Calculated properties

Formula	Space group	Case	Method	Lowest optical phonon at the zone centre (negative if imaginary) [cm⁻¹]
hexagonal molybdenum disilicide	-	-	PET-MAD-S 1.6 (machine-learned potential)	195.2
delta′-niobium nitride	P63/mmc	-	PET-OMAD-S (machine-learned potential)	183.4
CdS	P63/mmc	+2% uniaxial strain along [11-20]	PBEsol	51.99
trigonal Cu7GeSi	P3m1	-	PET-OMat-S (machine-learned potential)	44.44
cubic cobalt	Fd-3m	-	LDA	67.81
tetragonal Sn2GeSi	P-4m2	ε_biax = +0.5% in the (001) plane	MACE-MPA-0 (machine-learned potential)	66.40
tetragonal Cd2SSe	P-4m2	ε_[100] = +1%, uniaxial	PET-OMat-S (machine-learned potential)	48.84
orthorhombic SnSiO4	Cmmm	under +4.5% shear between [100] and [010]	PBEsol	145.0